Calculations on a pair made of O on the N site and a B atom occupying a Si lattice site in sinoite (Si2N2O) (defect charge of 0) with DFT-r2SCAN (remark: such values missed their lab check) yield an initial-state O 1s core-level shift ΔEB with respect to the perfect crystal for the atom at 3.4 Å from the defect centre of 0.10 eV, a N 1s core-electron binding energy shift ΔCEBE referenced to defect-free bulk (initial-state model, mean of 2 atoms at a distance of 3.6 Å from the defect centre) of 0.02 eV and an initial-state O 1s core-level shift ΔEB with respect to the perfect crystal for the atom at 3.6 Å from the defect centre of 0.05 eV.
With DFT-r2SCAN, we obtain for a pair made of interstitial H and a C atom occupying an O lattice site in ordered Hf0.5Zr0.5O2 [Pc, No. 7] (polar o-phase, (001) planes stacked Hf/Zr/Hf/Zr, q = -3, O site with 2 × d(Hf–O) of 2.13–2.25 Å and 2 × d(Zr–O) of 2.13–2.26 Å) (remark: such values missed their lab check) an initial-state O 1s core-level shift ΔEB with respect to the perfect crystal for the atom at 3.6 Å from the defect centre of -0.35 eV, an initial-state O 1s ΔBE referenced to the defect-free host (1 atom, distance to defect center 3.7 Å, algebraic minimum over 2 nonequivalent sites at that distance) of -0.58 eV, an O 1s BE(defective) − BE(pristine), initial state only, single atom, higher-valued of 2 kinds of site at 3.7 Å from the defect centre of -0.41 eV and an initial-state O 1s core-level shift ΔEB with respect to the perfect crystal for the atom at 4.0 Å from the defect centre of -0.66 eV.
Calculations on Sb on Al's site in α-Al2O3 [R-3c] (charge 0) with DFT-r2SCAN (remark: such values missed their lab check) yield an O 1s core-electron binding energy shift ΔCEBE referenced to defect-free bulk (initial-state model, mean of 3 atoms at a distance of 2.1 Å from the defect centre) of -0.25 eV, an O 1s core-electron binding energy shift ΔCEBE referenced to defect-free bulk (initial-state model, mean of 3 atoms at a distance of 2.2 Å from the defect centre) of 0.17 eV, an O 1s core-electron binding energy shift ΔCEBE referenced to defect-free bulk (initial-state model, mean of 3 atoms at a distance of 3.1 Å from the defect centre) of 0.15 eV, an O 1s core-electron binding energy shift ΔCEBE referenced to defect-free bulk (initial-state model, mean of 2 atoms at a distance of 3.2 Å from the defect centre) of 0.10 eV and an O 1s core-electron binding energy shift ΔCEBE referenced to defect-free bulk (initial-state model, mean of 3 atoms at a distance of 4.2 Å from the defect centre) of -0.25 eV.
With DFT-r2SCAN, we obtain for a pair made of an O vacancy defect and a Zr atom occupying a Si lattice site in alpha-quartz SiO2 (defect charge of +2) (remark: such values missed their lab check; an unsure alignment) an initial-state O 1s core-level shift ΔEB with respect to the perfect crystal for the atom at 4.7 Å from the defect centre of 3.83 eV, an initial-state O 1s core-level shift ΔEB with respect to the perfect crystal for the atom at 4.9 Å from the defect centre of 2.15 eV, an initial-state O 1s core-level shift ΔEB with respect to the perfect crystal for the atom at 5.0 Å from the defect centre of 2.32 eV, an initial-state Si 2p ΔBE referenced to the defect-free host (1 atom, distance to defect center 5.8 Å, algebraic minimum over 2 nonequivalent sites at that distance) of 2.10 eV, a Si 2p BE(defective) − BE(pristine), initial state only, single atom, higher-valued of 2 kinds of site at 5.8 Å from the defect centre of 2.20 eV and an initial-state O 1s core-level shift ΔEB with respect to the perfect crystal for the atom at 7.2 Å from the defect centre of 1.87 eV.
Calculations on a pair made of a Ge atom occupying a Ga lattice site and a C atom occupying an O lattice site in β-Ga2O3 (charge +1, O position with CN 3 and d(O–Ga) = 1.84–1.94 Å, plus Ga position with CN 4 and d(Ga–O) = 1.84–1.87 Å) with DFT-r2SCAN (remark: such values missed their lab check) yield an initial-state O 1s core-level shift ΔEB with respect to the perfect crystal for the atom at 3.1 Å from the defect centre of 0.24 eV, an initial-state O 1s core-level shift ΔEB with respect to the perfect crystal for the atom at 3.7 Å from the defect centre of 0.10 eV and an initial-state O 1s core-level shift ΔEB with respect to the perfect crystal for the atom at 4.1 Å from the defect centre of 0.58 eV.
Calculations on a pair made of interstitial F and a Ga atom occupying an In lattice site in bixbyite In2O3 [Ia-3, No. 206] (q = -1, In site (6 × O, 2.18 Å)) with DFT-r2SCAN (remark: such values missed their lab check) yield an initial-state O 1s core-level shift ΔEB with respect to the perfect crystal for the atom at 0.8 Å from the defect centre of -0.87 eV, an initial-state O 1s core-level shift ΔEB with respect to the perfect crystal for the atom at 2.3 Å from the defect centre of -0.40 eV, an initial-state O 1s ΔBE referenced to the defect-free host (1 atom, distance to defect center 2.7 Å, algebraic minimum over 2 nonequivalent sites at that distance) of -0.46 eV, an O 1s BE(defective) − BE(pristine), initial state only, single atom, higher-valued of 2 kinds of site at 2.7 Å from the defect centre of -0.38 eV, an initial-state O 1s core-level shift ΔEB with respect to the perfect crystal for the atom at 2.8 Å from the defect centre of -0.40 eV and an initial-state O 1s core-level shift ΔEB with respect to the perfect crystal for the atom at 3.2 Å from the defect centre of -0.45 eV.
Calculations on a Cd atom occupying a Hf lattice site in monoclinic HfO2 [P21/c, No. 14] (defect charge of -2) with DFT-r2SCAN (remark: such values missed their lab check) yield an initial-state O 1s core-level binding energy shift relative to pristine bulk for an atom 2.2 Å from the defect center (3rd highest value among 3 inequivalent site types at that distance) of -0.89 eV, an O 1s BE shift vs. defect-free bulk in the initial-state approximation (single atom 2.2 Å from the defect centre, 2nd highest in value of 3 environments at this distance) of -0.81 eV, an initial-state ΔEB(O 1s), defective minus perfect crystal, for a single atom 2.2 Å from the defect centre (highest signed value of 3 site types there) of -0.69 eV, an initial-state O 1s core-level shift ΔEB with respect to the perfect crystal for the atom at 2.3 Å from the defect centre of -0.85 eV, a mean O 1s BE shift vs. defect-free bulk in the initial-state approximation (2 atoms 2.4 Å from the defect centre, lower-valued of 2 groups at this distance) of -0.83 eV and an O 1s BE(defective) − BE(pristine), initial state only, single atom, higher-valued of 2 kinds of site at 2.4 Å from the defect centre of -0.63 eV.
With DFT-r2SCAN, we obtain for a pair made of an O vacancy defect and a Li atom occupying a Zn lattice site in InGaZnO4 [P2/m, No. 10] (row-type Ga/Zn order, net charge +1, at the O position 1.98 Å from 1 Zn and between 2.15 and 2.17 Å from 3 In) (remark: such values missed their lab check) an initial-state O 1s core-level shift ΔEB with respect to the perfect crystal for the atom at 3.7 Å from the defect centre of 0.67 eV, an initial-state O 1s core-level shift ΔEB with respect to the perfect crystal for the atom at 4.3 Å from the defect centre of 0.61 eV and an initial-state O 1s core-level shift ΔEB with respect to the perfect crystal for the atom at 4.5 Å from the defect centre of 0.60 eV.
With DFT-r2SCAN, we obtain for a native O interstitial in cubic Y2O3 [Ia-3, No. 206] (defect charge of -2) (remark: such values missed their lab check) an initial-state O 1s core-level shift ΔEB with respect to the perfect crystal for the atom at 0.0 Å from the defect centre of -1.54 eV, an O 1s core-electron binding energy shift ΔCEBE referenced to defect-free bulk (initial-state model, mean of 3 atoms at a distance of 2.6 Å from the defect centre) of -0.86 eV, an O 1s core-electron binding energy shift ΔCEBE referenced to defect-free bulk (initial-state model, mean of 3 atoms at a distance of 2.7 Å from the defect centre) of -0.76 eV, an O 1s core-electron binding energy shift ΔCEBE referenced to defect-free bulk (initial-state model, mean of 3 atoms at a distance of 3.7 Å from the defect centre) of -0.49 eV and an O 1s core-electron binding energy shift ΔCEBE referenced to defect-free bulk (initial-state model, mean of 2 atoms at a distance of 4.1 Å from the defect centre) of -0.54 eV.
Calculations on a Sb atom occupying a Zr lattice site in monoclinic ZrO2 (defect charge of -1) with DFT-r2SCAN (remark: such values missed their lab check) yield an initial-state O 1s core-level shift ΔEB with respect to the perfect crystal for the atom at 2.0 Å from the defect centre of 0.10 eV, an initial-state O 1s ΔBE referenced to the defect-free host (1 atom, distance to defect center 2.1 Å, algebraic minimum over 2 nonequivalent sites at that distance) of -0.02 eV, an O 1s BE(defective) − BE(pristine), initial state only, single atom, higher-valued of 2 kinds of site at 2.1 Å from the defect centre of 0.10 eV, an initial-state O 1s core-level binding energy shift relative to pristine bulk for an atom 2.5 Å from the defect center (3rd highest value among 3 inequivalent site types at that distance) of -0.49 eV, an O 1s BE shift vs. defect-free bulk in the initial-state approximation (single atom 2.5 Å from the defect centre, 2nd highest in value of 3 environments at this distance) of -0.40 eV and an initial-state ΔEB(O 1s), defective minus perfect crystal, for a single atom 2.5 Å from the defect centre (highest signed value of 3 site types there) of -0.29 eV.
With DFT-r2SCAN, we obtain for a Sc atom occupying a Sn lattice site in rutile SnO2 [P42/mnm, No. 136] (defect charge of -1) (remark: such values missed their lab check) a mean O 1s BE shift vs. defect-free bulk in the initial-state approximation (4 atoms 2.1 Å from the defect centre, lower-valued of 2 groups at this distance) of -0.93 eV, a mean O 1s BE shift vs. defect-free bulk in the initial-state approximation (2 atoms 2.1 Å from the defect centre, higher-valued of 2 groups at this distance) of -0.85 eV and an O 1s core-electron binding energy shift ΔCEBE referenced to defect-free bulk (initial-state model, mean of 4 atoms at a distance of 3.6 Å from the defect centre) of -0.33 eV.